DFT results

- Y2ZnS4 (Pnma), (121) surface, ending in half a plane of S over S, half a plane of S and S: r²SCAN surface energy γ 0.76 J/m^2
- Ir2Y6O (P21/c), (001) surface, terminated by a half-occupied layer of O over 2 Y: r²SCAN surface energy γ 0.99 J/m^2
- B-tantalum(V) oxide, (20-1) surface, terminated by O over O (out of 3 O), Ta, O, 2 O (out of 3 O) and Ta: r²SCAN surface energy γ 1.33 J/m^2
- SnZrTe (P4/nmm), (001) surface, terminated by Te over Zr: r²SCAN surface energy γ 0.36 J/m^2